Computed values

| compound | symmetry | functional | result |
|---|---|---|---|
| Zr2WNi | P4/mmm | r²SCAN | field gradient Vzz (Ni) -3.04 ×10²¹ V/m²; field gradient's asymmetry (Ni) 0.00; quadrupole coupling size (Ni) 11.9 MHz; highest NQR line (Ni) 5.96 MHz |
| PtSe2Br2 | C2/m | r²SCAN+rVV10 | field gradient Vzz (Se) 29.5 ×10²¹ V/m²; field gradient's asymmetry (Se) 0.50; field gradient Vzz (Br) 58.9 ×10²¹ V/m²; field gradient's asymmetry (Br) 0.11; quadrupole coupling size (Br) 439 MHz; highest NQR line (Br) 220 MHz |
| TlSmMo2O8 | Pbcn | r²SCAN | field gradient Vzz (Tl) 5.47 ×10²¹ V/m²; field gradient's asymmetry (Tl) 0.75; field gradient Vzz (Mo) -8.43 ×10²¹ V/m²; field gradient's asymmetry (Mo) 0.39; quadrupole coupling size (Mo) 4.49 MHz; highest NQR line (Mo) 1.31 MHz |
| NiPaU2S5 | Cmc21 | r²SCAN | field gradient Vzz (Ni) 3.80 ×10²¹ V/m²; field gradient's asymmetry (Ni) 0.27; quadrupole coupling size (Ni) 14.9 MHz; highest NQR line (Ni) 7.54 MHz |
| Y4PdCu3 | Pmm2 | r²SCAN | field gradient Vzz (Pd) -8.30 ×10²¹ V/m²; field gradient's asymmetry (Pd) 0.23; quadrupole coupling size (Pd) 132 MHz; highest NQR line (Pd) 39.3 MHz |
| HfTiC | P3m1 | r²SCAN | field gradient Vzz (Hf) 4.28 ×10²¹ V/m²; field gradient's asymmetry (Hf) 0.00; quadrupole coupling size (Hf) 349 MHz; highest NQR line (Hf) 74.7 MHz; field gradient Vzz (Ti) 0.61 ×10²¹ V/m²; field gradient's asymmetry (Ti) 0.00 |
| Zr4SnSbN2 | P-6m2 | r²SCAN | field gradient Vzz (N) -0.26 ×10²¹ V/m²; field gradient's asymmetry (N) 0.00; quadrupole coupling size (N) 0.127 MHz; highest NQR line (N) 0.095 MHz |
| VPd14Zn | P4/mmm | r²SCAN | field gradient Vzz (V) -1.43 ×10²¹ V/m²; field gradient's asymmetry (V) 0.00; quadrupole coupling size (V) 1.79 MHz; highest NQR line (V) 0.384 MHz; field gradient Vzz (Zn) -0.18 ×10²¹ V/m²; field gradient's asymmetry (Zn) 0.00 |